Simulation summary

SnNb$_{14}$Ti [P4/mmm]
functional: r²SCAN
R at λ = 450 nm: 54 %
R at λ = 550 nm: 54 %
R at λ = 633 nm: 63 %
R at λ = 650 nm: 64 %

Hf$_{3}$AsP$_{2}$ [P6$_{3}$/mmc]
functional: r²SCAN
R at λ = 450 nm: 35 %
R at λ = 550 nm: 52 %
R at λ = 633 nm: 59 %
R at λ = 650 nm: 61 %

Ag$_{2}$Ba [I4$_{1}$/amd]
functional: r²SCAN
R at λ = 450 nm: 50 %
R at λ = 550 nm: 68 %
R at λ = 633 nm: 67 %
R at λ = 650 nm: 66 %

Au$_{6}$Sc$_{2}$Y [C2/m]
functional: r²SCAN
R at λ = 450 nm: 47 %
R at λ = 550 nm: 49 %
R at λ = 633 nm: 50 %
R at λ = 650 nm: 50 %

LaCa$_{2}$Ge$_{4}$ [Immm]
functional: r²SCAN
R at λ = 450 nm: 43 %
R at λ = 550 nm: 38 %
R at λ = 633 nm: 31 %
R at λ = 650 nm: 33 %

Al$_{2}$Cu$_{2}$Zr [P4/nmm]
functional: r²SCAN
R at λ = 450 nm: 45 %
R at λ = 550 nm: 44 %
R at λ = 633 nm: 45 %
R at λ = 650 nm: 45 %

FeCoS$_{4}$ [P2/m]
functional: r²SCAN
R at λ = 450 nm: 43 %
R at λ = 550 nm: 40 %
R at λ = 633 nm: 38 %
R at λ = 650 nm: 38 %

CdHgSr [P$\bar{6}$m2]
functional: r²SCAN
R at λ = 450 nm: 57 %
R at λ = 550 nm: 60 %
R at λ = 633 nm: 65 %
R at λ = 650 nm: 67 %

La2Pt15Ag2 [R-3m]
functional: r²SCAN
R at λ = 450 nm: 57 %
R at λ = 550 nm: 58 %
R at λ = 633 nm: 62 %
R at λ = 650 nm: 62 %

Mg2Pt4ZnSi3 [P-4m2]
functional: r²SCAN
R at λ = 450 nm: 55 %
R at λ = 550 nm: 60 %
R at λ = 633 nm: 62 %
R at λ = 650 nm: 62 %

AlAuMgCa [C2/m]
functional: r²SCAN
R at λ = 450 nm: 58 %
R at λ = 550 nm: 57 %
R at λ = 633 nm: 58 %
R at λ = 650 nm: 59 %

AgPt$_{9}$Nb$_{2}$ [P4/mmm]
functional: r²SCAN
R at λ = 450 nm: 62 %
R at λ = 550 nm: 63 %
R at λ = 633 nm: 62 %
R at λ = 650 nm: 63 %

Au$_{9}$AgPd$_{2}$ [P4/mmm]
functional: r²SCAN
R at λ = 450 nm: 55 %
R at λ = 550 nm: 57 %
R at λ = 633 nm: 60 %
R at λ = 650 nm: 62 %

Ir$_{2}$RuTi$_{3}$ [P4/mmm]
functional: r²SCAN
R at λ = 450 nm: 54 %
R at λ = 550 nm: 55 %
R at λ = 633 nm: 51 %
R at λ = 650 nm: 50 %

WNi12Ge3 [P4/mmm]
functional: r²SCAN
R at λ = 450 nm: 57 %
R at λ = 550 nm: 61 %
R at λ = 633 nm: 67 %
R at λ = 650 nm: 68 %

Sc$_{2}$PS [R$\bar{3}$m]
functional: r²SCAN
R at λ = 450 nm: 31 %
R at λ = 550 nm: 25 %
R at λ = 633 nm: 20 %
R at λ = 650 nm: 19 %

Cr$_{3}$Ta$_{2}$B$_{4}$ [P2$_{1}$/c]
functional: r²SCAN
R at λ = 450 nm: 48 %
R at λ = 550 nm: 50 %
R at λ = 633 nm: 53 %
R at λ = 650 nm: 54 %

SnVFe$_{2}$ [Fm$\bar{3}$m]
functional: r²SCAN
R at λ = 450 nm: 54 %
R at λ = 550 nm: 54 %
R at λ = 633 nm: 54 %
R at λ = 650 nm: 54 %

Nb$_{2}$Sr$_{3}$O$_{7}$ [I4/mmm]
functional: r²SCAN
R at λ = 450 nm: 4 %
R at λ = 550 nm: 3 %
R at λ = 633 nm: 32 %
R at λ = 650 nm: 49 %

In$_{3}$ZnPd$_{3}$ [R$\bar{3}$m]
functional: r²SCAN
R at λ = 450 nm: 46 %
R at λ = 550 nm: 47 %
R at λ = 633 nm: 71 %
R at λ = 650 nm: 75 %

Al$_{2}$NiLa$_{8}$ [C2/m]
functional: r²SCAN
R at λ = 450 nm: 63 %
R at λ = 550 nm: 63 %
R at λ = 633 nm: 63 %
R at λ = 650 nm: 63 %

ZnRuNi$_{2}$C [P4/mmm]
functional: r²SCAN
R at λ = 450 nm: 42 %
R at λ = 550 nm: 58 %
R at λ = 633 nm: 59 %
R at λ = 650 nm: 59 %

RhPt [C2/m]
functional: r²SCAN
R at λ = 450 nm: 76 %
R at λ = 550 nm: 81 %
R at λ = 633 nm: 81 %
R at λ = 650 nm: 81 %

SnRh$_{3}$ [I4/mmm]
functional: r²SCAN
R at λ = 450 nm: 63 %
R at λ = 550 nm: 66 %
R at λ = 633 nm: 66 %
R at λ = 650 nm: 66 %

Sn$_{3}$InPt$_{2}$Ca$_{2}$ [Cm]
functional: r²SCAN
R at λ = 450 nm: 54 %
R at λ = 550 nm: 52 %
R at λ = 633 nm: 52 %
R at λ = 650 nm: 51 %

AlZn$_{3}$Pt$_{4}$Ca$_{2}$ [P$\bar{4}$m2]
functional: r²SCAN
R at λ = 450 nm: 57 %
R at λ = 550 nm: 66 %
R at λ = 633 nm: 68 %
R at λ = 650 nm: 67 %

Ba2Au3Al4Si [P-4m2]
functional: r²SCAN
R at λ = 450 nm: 51 %
R at λ = 550 nm: 58 %
R at λ = 633 nm: 58 %
R at λ = 650 nm: 58 %

BiGa$_{2}$Y [P4/mmm]
functional: r²SCAN
R at λ = 450 nm: 69 %
R at λ = 550 nm: 74 %
R at λ = 633 nm: 74 %
R at λ = 650 nm: 73 %

AuSr$_{2}$ [Cmc2$_{1}$]
functional: r²SCAN
R at λ = 450 nm: 57 %
R at λ = 550 nm: 67 %
R at λ = 633 nm: 67 %
R at λ = 650 nm: 67 %

SnAu$_{6}$Mg$_{2}$ [C2/m]
functional: r²SCAN
R at λ = 450 nm: 69 %
R at λ = 550 nm: 74 %
R at λ = 633 nm: 77 %
R at λ = 650 nm: 77 %

Ir2PtGe4 [C2/m]
functional: r²SCAN
R at λ = 450 nm: 45 %
R at λ = 550 nm: 48 %
R at λ = 633 nm: 48 %
R at λ = 650 nm: 48 %

Sr2MgIrGa2 [Ibam]
functional: r²SCAN
R at λ = 450 nm: 47 %
R at λ = 550 nm: 52 %
R at λ = 633 nm: 52 %
R at λ = 650 nm: 50 %